{"compound": "Al2Y", "space_group": "Fd-3m, #227", "system": "off-stoichiometric, +0.2 at.% Y", "method": "PBEsol + dilute-defect thermodynamics", "remark": "the same calculation in r2SCAN missed its lab check on diffusion in compounds; a lower path may exist", "effective activation energy for diffusion via the Y interstitial at 300 °C (formation + migration) [eV]": 4.82}